* hexagonal Mo3ReS8 [P-6m2], under biaxial strain of -1.5% in the (0001) plane: PBE+D3(BJ) lattice constant a 3.100 Å, lattice constant c 24.22 Å, density 6.018 g/cm³, mean distance to the nearest neighbour 2.392 Å, shortest distance from Mo to its first shell of neighbours 2.389 Å, longest distance from Mo to its first shell of neighbours 2.391 Å
* trigonal Mo2S5Se3W2 [P3m1], under biaxial strain of +1.5% in the (0001) plane: PBE+D3(BJ) (remark: doubtful: the gap is so narrow that the bands may be crossed or inverted) computed smallest direct gap 0.285 eV
* θ-Al2Cu [I4/mcm]: EAM (force field) energy relative to the C2/m structure 96.63 meV/atom
* triclinic CdGeO7SiSn [P1], uniaxially strained by +2.4% along [010]: PBEsol energy relative to the unstrained cell 2.716 meV/atom, uniaxial stress, positive in tension 3.074 GPa
* monoclinic CoFeO8Te3 [C2]: PBE+U magnetic moment 0.0 μB per atom
* YGaN2 [P3m1], +2.4% biaxial strain in the (0001) plane, other dimensions held: HSE06 computed smallest direct gap 1.896 eV
* orthorhombic O9Pb3Ti2Zr [Cmmm]: HSEsol computed smallest direct gap 3.268 eV
* orthorhombic Cd2S2SeSn2Te [Pmm2]: LAK density of states within about 0.4 eV of the Fermi level 0.149 states/eV per atom